{"compound": "Mg5Cd3S8", "space_group": "#35", "method": "PET-MAD-S 1.6 (machine-learned potential)", "energy of formation [eV per atom]": -1.36}